First-principles data

According to r²SCAN, the (001) surface of Ti (Fm-3m) (8.2 Å film) has a workfunction of 4.00 eV. Experiment gives Ti (P63/mmc) a work function of 4.3 eV (approximate value).
At the PBEsol level, V2CN (No. 123) (remark: doubtful: it includes the strain energy of another functional's geometry) shows a formation energy per atom of -0.87 eV atom⁻¹.